Simulation summary

Compound & Case & Functional & Remark & Result \\
\hline
a-HfO$_2$ slab with 6.7 surface OH per nm² & reaction [C2H5S]* + Hf(NMe2)4 → NMe2* + [C2H5S]Hf(NMe2)3 (Hf(NMe2)4 = tetrakis(dimethylamido)hafnium) at a full inhibitor layer of ethanethiol (bound by EtSH + OH* → C2H5S* + H2O; 3.3 per nm²), 1.19 nm² cell & HSE06-D3(BJ)//r2SCAN+rVV10 & not checked against measurements; from a constrained structure, not a true saddle; one patch of a glass that a learned potential made; the products lie above the transition state & E$_{TS}$ − E(separated reactants) -0.24 eV \\
clean TiN(100) & reaction [C2F3O2]* + MoO2Cl2 → Cl* + [C2F3O2]MoO2Cl* at a full inhibitor layer of CF3COOH (bound by CF3COOH → C2O2F3* + ½ H2; 5.6 per nm²), less one molecule per cell,, 1.78 nm² cell & optB88-vdW//r2SCAN+rVV10 & not checked against measurements; an unconfirmed saddle & E$_{TS}$ − E(separated reactants) 1.32 eV; activation barrier from the adsorbed state 3.04 eV \\
vitreous Nb$_2$O$_5$ & reaction Nb-O + H2O → Nb-OH + H-O of one molecule with one Nb-O bond, lowest found in a search over such bonds & r2SCAN+rVV10 & barely checked against measurements; a learned potential made the glass; probably about 0.2 eV too low, to judge by coupled cluster on molecules; the search is unsure in glasses with a metal; the molecule may have easier ways to react; the attacked bond doesn't fully break & ΔE‡ (relative to the separated gas molecule and glass) -0.42 eV \\
amorphous TiO2 with 4.1 OH per nm² & reaction O-H* + Ti(NMe2)4 → O-Ti(NMe2)3* + HNMe2 (Ti(NMe2)4 = tetrakis(dimethylamido)titanium) at a full inhibitor layer of acetic acid (bound by AcOH + OH* → C2H3O2* + H2O; 4.1 per nm²), less one molecule per cell,, 1.46 nm² cell & r2SCAN+rVV10 & not checked against measurements; from a constrained structure, not a true saddle; one patch of a glass that a learned potential made & E$_{TS}$ − E(separated reactants) -0.84 eV \\
clean (110) facet of W & reaction [C2H3O2]* + Zr(NMe2)4 → NMe2* + [C2H3O2]Zr(NMe2)3* (Zr(NMe2)4 = tetrakis(dimethylamido)zirconium) at a full inhibitor layer of acetic acid (bound by AcOH → C2H3O2* + ½ H2; 7.4 per nm²), 1.48 nm² cell & rev-vdW-DF2//r2SCAN+rVV10 & not checked against measurements; from a constrained structure, not a true saddle & E$_{TS}$ − E(separated reactants) 7.02 eV; activation barrier from the adsorbed state 7.54 eV \\
bare Mo(110) & reaction [C4H9S]* + MoOF4 → F* + [C4H9S]MoOF3* at a full inhibitor layer of butanethiol (bound by BuSH → C4H9S* + ½ H2; 5.9 per nm²), 1.54 nm² cell & r2SCAN+rVV10 & not checked against measurements; from a constrained structure, not a true saddle; the top may be a constrained point on the way into the layer & E$_{TS}$ − E(separated reactants) -0.25 eV \\
a-SiO$_2$ slab with 4.1 surface OH per nm² & reaction O-[C4H12NSi]* + Hf(NEtMe)4 → O-Hf(NEtMe)3* + [C4H12NSi]NEtMe (Hf(NEtMe)4 = tetrakis(ethylmethylamido)hafnium) at a full inhibitor layer of bis(dimethylamino)dimethylsilane (bound by SiMe2(NMe2)2 + H* → SiC4H12N* + C2H7N; 2.1 per nm²), less one molecule per cell,, 1.45 nm² cell & ωB97M-V//r2SCAN+rVV10 & not checked against measurements; one patch of a glass that a learned potential made; the reference layer relaxed to a lower form; the slab has a lower form & E$_{TS}$ − E(separated reactants) 0.72 eV; activation barrier from the adsorbed state 1.72 eV; reaction energy before product desorption, relative to the separated reactants -0.98 eV; overall reaction energy, separated reactants to separated products -0.11 eV \\
amorphous MoO3 with 4.1 OH per nm² (a model of molybdenum's native oxide) & reaction [C2H5O]* + MoCl5 → Cl* + [C2H5O]MoCl4 at a full inhibitor layer of ethanol (bound by EtOH + OH* → C2H5O* + H2O; 3.4 per nm²), less one molecule per cell,, 1.46 nm² cell & rev-vdW-DF2//r2SCAN+rVV10 & not checked against measurements; one patch of a glass that a learned potential made & E$_{TS}$ − E(separated reactants) -0.53 eV; activation barrier from the adsorbed state 0.82 eV; overall reaction energy, separated reactants to separated products -0.22 eV \\
clean (0001) facet of Ru & reaction SiH3(NiPr2) → SiH3* + NiPr2* (SiH3(NiPr2) = (diisopropylamino)silane) at a full inhibitor layer of butanethiol (bound by BuSH → C4H9S* + ½ H2; 5.7 per nm²), 1.57 nm² cell & r2SCAN+rVV10 & not checked against measurements; from a constrained structure, not a true saddle; the inhibitors move aside, over an unknown barrier & E$_{TS}$ − E(separated reactants) 5.15 eV; activation barrier from the adsorbed state 5.56 eV; ΔE$_{TS}$ = E$_{TS}$(with inhibitor) − E$_{TS}$(without inhibitor), best site on each surface 8.07 eV \\
amorphous Si$_3$N$_4$ surface with 4.3 NH$_2$ nm⁻² and 4.3 NH nm⁻² & reaction [C2H3O2]* + Mo(NtBu)2(NMe2)2 → NMe2* + [C2H3O2]Mo(NtBu)2(NMe2) (Mo(NtBu)2(NMe2)2 = bis(tert-butylimido)bis(dimethylamido)molybdenum) at a full inhibitor layer of acetic acid (bound by AcOH + NH2* → C2H3O2* + NH3; 4.3 per nm²), 1.16 nm² cell & optB88-vdW//r2SCAN+rVV10 & not checked against measurements; an unconfirmed saddle; its edge-sharing tetrahedra may be unusually reactive; one patch of a glass that a learned potential made; other bonds change too; the slab has a lower form & E$_{TS}$ − E(separated reactants) 1.07 eV \\
Cu$_2$O(100) with 5.6 bridging OH per 100 Å² (model for the native oxide on copper) & reaction [C5H7O2]* + MoCl5 → Cl* + [C5H7O2]MoCl4* at a full inhibitor layer of acetylacetone (enol) (bound by Hacac + OH* → C5H7O2* + H2O; 2.8 per nm²), less one molecule per cell,, 1.43 nm² cell & HSE06-D3(BJ)//r2SCAN+rVV10 & not checked against measurements; its electronic state is in doubt & E$_{TS}$ − E(separated reactants) -0.87 eV; activation barrier from the adsorbed state 1.56 eV \\
clean (0001) facet of Co & reaction [C4H7O]* + Ru(EtCp)2 → EtCp* + [C4H7O]Ru(EtCp)* (Ru(EtCp)2 = bis(ethylcyclopentadienyl)ruthenium) at a full inhibitor layer of butanal (bound by butanal → C4H7O* + ½ H2; 6.1 per nm²), 1.47 nm² cell & rev-vdW-DF2//r2SCAN+rVV10 & not checked against measurements; a structure isn't fully relaxed; a surface atom is drawn up, over an unknown barrier; from a constrained structure, not a true saddle & E$_{TS}$ − E(separated reactants) 8.48 eV; activation barrier from the adsorbed state 8.93 eV \\
clean (111) facet of Cu & reaction [C4H9S]* + AlMe2(OiPr) → Me* + [C4H9S]AlMe(OiPr) (AlMe2(OiPr) = isopropoxodimethylaluminium) at a full inhibitor layer of butanethiol (bound by BuSH → C4H9S* + ½ H2; 6.1 per nm²), less one molecule per cell,, 1.48 nm² cell & r2SCAN+rVV10 & not checked against measurements; an unconfirmed saddle & E$_{TS}$ − E(separated reactants) 0.11 eV; activation barrier from the adsorbed state 1.01 eV \\
amorphous Al2O3 with 7.2 OH per nm² & reaction O-[C4H12NSi]* + MoOCl4 → O-MoCl4(O[C4H12NSi])* at a full inhibitor layer of bis(dimethylamino)dimethylsilane (bound by SiMe2(NMe2)2 + H* → SiC4H12N* + C2H7N; 1.8 per nm²), 1.11 nm² cell & optB88-vdW//r2SCAN+rVV10 & not checked against measurements; from a constrained structure, not a true saddle; one patch of a glass that a learned potential made; the slab has a lower form & E$_{TS}$ − E(separated reactants) 0.54 eV; activation barrier from the adsorbed state 1.45 eV \\
hydrogenated amorphous silicon, with 10% H (modelled as H12Si108) & reaction Si-Si + NH3 → Si-NH2 + H-Si of one molecule with one Si-Si bond, at one 2.33 Å bond picked as typical, with the attacked Si bonded to 4 Si, and the leaving Si to 4 Si at angles of 98°, 99° and 102° to the bond & PBE0-D3(BJ) on r2SCAN+rVV10 geometries & barely checked against measurements; a learned potential made the glass; other bonds change too; some cells of the glass have a lower form; probably about 0.2 eV too low, to judge by coupled cluster on molecules & ΔE‡ (relative to the separated gas molecule and glass) 4.67 eV \\
Si(100)-(2×1):H with one H per dimer atom & reaction Si-H* + MoO2Cl2 → Si-MoO2Cl* + HCl at a full inhibitor layer of butylphosphonic acid (bound by BuPO3H2 + H* → PC4H10O3* + H2; 5.1 per nm²), less one molecule per cell,, 1.18 nm² cell & optB88-vdW//r2SCAN+rVV10 & not checked against measurements; a higher saddle may lie on the way; from a constrained structure, not a true saddle; the true top may be higher & E$_{TS}$ − E(separated reactants) 2.02 eV; activation barrier from the adsorbed state 3.00 eV; ΔE$_{TS}$ = E$_{TS}$(with inhibitor) − E$_{TS}$(without inhibitor), best site on each surface 1.45 eV \\
amorphous SiN:H containing 20 at.% hydrogen (modeled as Si$_{44}$N$_{62}$H$_{26}$) & reaction Si-N + HF → Si-F + H-N of one molecule with one Si-N bond, at one 1.86 Å bond picked for a low product, with the attacked Si bonded to 4 N, and the leaving N to 3 Si at angles of 120° and 128° to the bond & r2SCAN on r2SCAN+rVV10 geometries & barely checked against measurements; the glass is a bond-switching model; probably about 0.2 eV too low, to judge by coupled cluster on molecules & ΔE‡ (relative to the separated gas molecule and glass) 0.93 eV; ΔE‡ relative to the molecule's lowest minimum beside the bond 0.70 eV \\
vitreous As$_2$Se$_3$ & reaction As-As + H2O → As-OH + H-As of one molecule with one As-As bond, at one 2.57 Å bond picked as typical, with the attacked As bonded to 2 Se and 1 As, and the leaving As to 2 Se and 1 As at angles of 96° and 97° to the bond & PBE0-D3(BJ) on r2SCAN+rVV10 geometries & barely checked against measurements; a learned potential made the glass; probably about 0.2 eV too low, to judge by coupled cluster on molecules; the highest of 2 saddles; a higher saddle may lie on the way & ΔE‡ (relative to the separated gas molecule and glass) 2.12 eV; ΔE‡ relative to the molecule's lowest minimum beside the bond 2.38 eV \\
a-WO$_3$ with 4.1 OH/nm² (W native oxide model) & reaction O-[C3H9Si]* + MoCl5 → O-MoCl4* + [C3H9Si]Cl at a full inhibitor layer of (dimethylamino)trimethylsilane (bound by SiMe3(NMe2) + H* → SiC3H9* + C2H7N; 2.7 per nm²), less one molecule per cell,, 1.46 nm² cell & HSE06-D3(BJ)//r2SCAN+rVV10 & not checked against measurements; an unconfirmed saddle; one patch of a glass that a learned potential made & E$_{TS}$ − E(separated reactants) 2.21 eV; activation barrier from the adsorbed state 3.22 eV \\
AlN(0001) with 75% of the surface Al atoms bearing NH$_2$ and 25% bearing NH$_3$ & reaction N-H* + Ru(EtCp)2 → N-Ru(EtCp)* + EtCpH (Ru(EtCp)2 = bis(ethylcyclopentadienyl)ruthenium), 1.00 nm² cell & rev-vdW-DF2//r2SCAN+rVV10 & r2SCAN+rVV10 missed its lab check on barriers; a lower path may exist; the polar slab has an unscreened field & E$_{TS}$ − E(separated reactants) 2.79 eV \\
clean Si(001)-2×1 with one Ge atom at the nearest top-layer site of the same type, not bonded to the site & reaction PH3(g) → PH2* + H* (dissociative adsorption) at the two atoms of one dimer (bare Si and bare Si), 2.36 nm² cell & rev-vdW-DF2//r2SCAN+rVV10 & r2SCAN+rVV10 missed its lab check on barriers & saddle-point energy relative to the separated reactants -0.42 eV; activation energy for the back reaction 1.70 eV \\